First-principles data

At the DFT (r2SCAN) level, Ga5Fe2N7 (space group Imm2) shows a shear modulus of 93 GPa and a Young's modulus of 240 GPa.
According to DFT (LDA), Be4Ni5Si2 (space group Immm) has a shear modulus of 100 GPa and a Young's modulus of 256 GPa.
According to r²SCAN+rVV10, AlCdCuTe3 (space group Cm) has a shear modulus of 21 GPa and a Young's modulus of 56 GPa.
According to r²SCAN+rVV10, wurtzite indium monoantimonide has a shear modulus of 22 GPa and a Young's modulus of 57 GPa. In the lab, InSb (F-43m) shows a shear modulus of 23 GPa (isotropic average). In the lab, InSb (zincblende, F-43m) shows a Young's modulus of 61.9 GPa (isotropic polycrystal average).